Ba₂SrH₃O₃Br₃ (R3, No. 146), +2% uniaxial strain along [11-20], other dimensions held | BEEF-vdW | calculated band gap: 4.4 eV